First-principles data

Task: estimate the DFT-r2SCAN result for Bi4Ir6O19 (I23).
Answer: Ir quadrupolar coupling magnitude 471 MHz and max. NQR freq. (Ir) 241 MHz